Computed values

Ce-doped Zn₂SnO₄ (P₄₁₂₂), 12.5% Ce_Sn, 1.5×10²¹ cm⁻³, periodic array of neutral dopants, at the undoped r2SCAN lattice, site symmetry 2 / DFT-r2SCAN (remark: not checked against measurements) / interatomic distance from Ce averaged over its first nearest neighbors (1NN) 2.239 angstrom / smallest first-neighbour distance around cerium 2.155 angstrom / max. Ce NN distance 2.314 angstrom / shift of Ce away from its nominal lattice site 0.13 angstrom / average nearest-neighbor distance of the replaced atom in the undoped crystal 2.076 angstrom
Ce-doped InGaZnO₄ (R3m, 11.1% of Zn sites substituted, 1.4×10²¹ cm⁻³), crystal with Ga and Zn in separate layers, periodic array of neutral dopants, at the undoped r2SCAN lattice, site symmetry m / DFT-r2SCAN (remark: not checked against measurements; the cell's shape limits the site symmetry) / interatomic distance from Ce averaged over its first nearest neighbors (1NN) 2.213 angstrom / smallest first-neighbour distance around cerium 2.173 angstrom / max. Ce NN distance 2.228 angstrom / shift of Ce away from its nominal lattice site 0.09 angstrom / average nearest-neighbor distance of the replaced atom in the undoped crystal 1.987 angstrom